Simulation summary

Within r2SCAN, the (11-22) surface of AlB2-type HfB2 (P6/mmm) is found to have a surface energy of 3.18 J/m2. Within r2SCAN, the (331) surface of half-Heusler BiRhTi (remark: may be polar) is found to have a surface energy of 1.45 J/m2. Within r2SCAN, the (101) surface of BaRe2Si2 (Fddd) (remark: perhaps lowered by a distortion) is found to have a surface energy of 1.15 J/m2. Within r²SCAN+U, the (001) surface of NiO3Pt (Pna21) (remark: may be polar) is found to have a surface energy of 1.57 J/m2. The (113) surface of Be3P2Se2Si (P-4m2) was studied in r2SCAN, where its surface energy equals 1.01 J/m2. The (10-11) surface of Fe8Sn (R-3) was studied in r2SCAN, where its surface energy equals 2.00 J/m2. Within r2SCAN, the (110) surface of GeOs2P2S (Pm) (remark: may be polar) is found to have a surface energy of 1.51 J/m2. The (100) surface of Ca3ReN3 (Cmcm) was studied in r2SCAN, where its surface energy equals 1.10 J/m2. The (021) surface of HfOTi (Cmmm) was studied in r2SCAN, where its surface energy equals 1.69 J/m2. The (11-26) surface of akimotoite (MgSiO3) (R-3) was studied in r2SCAN, where its surface energy equals 1.34 J/m2. Within r2SCAN, the (21-30) surface of wurtzite InN (P63mc) is found to have a surface energy of 1.53 J/m2. Within r2SCAN, the (0001) surface of O4SZn5 (P63/mmc) (another cut) is found to have a surface energy of 1.65 J/m2.